Computed values

formula  case  method  remark  stable charge state for E_F from E_V to E_C in Si₀.₂₅Ge₀.₇₅ [e]
an O vacancy near the interface of SiO2 on relaxed Si0.25Ge0.75(001)  4.0 Å into the amorphous SiO2 from interface 1, at a site bonded to 2 Si  DFT-HSE06  one site in one model; shallow levels aren't counted  0.00